First-principles data

compound & symmetry & system & method & remark & result \\
\hline
Ni1 S4 V2(001) surface & C2/m, monoclinic & d_slab = 15.6 Å & vdW-DF2 & doubtful: it includes the strain energy of another functional's geometry & surface formation energy 1.7 J/m2 \\
CdBr2 & P63mc & sheet, 4 layers & LDA & - & ionization potential 7.4 eV \\
ordered MoS1.5Se0.5 & R3m, rhombohedral & neutral molybdenum monovacancy (site 1 of 4), 36-atom host supercell, chemical potentials taken from the elemental phases & rVV10 & - & formation enthalpy 5.5 eV \\
O7 Sb1 Y3 & Cmcm, orthorhombic & hafnium-on-yttrium substitution (8-fold site), substitution level 1/12 & HSE06 & doubtful: two programs disagree under PBEsol & substitution energy E_sub 2.5 eV \\
KNbO3 & Amm2 & - & HSE06 & - & calculated max. energy gap near E_F 3.607 eV; calculated occupied-unoccupied gap 3.607 eV \\
Ga2 S1 Se1 Te1(010) surface & Cc, monoclinic & d_slab = 6.9 Å & HSE06 & - & ionization potential 6.0 eV \\
Ni3Ti-type TiPd3 & - & - & LDA & doubtful: the average over energy may be far from the value at the Fermi level itself, and can even change the other way & electronic density of states near the Fermi level (within about 0.4 eV) 0.501 states/eV per atom \\
Ag1 As2 Rb5(11-20) surface & R-3m, rhombohedral & d_slab = 8.9 Å & r²SCAN & - & ionization potential 2.4 eV \\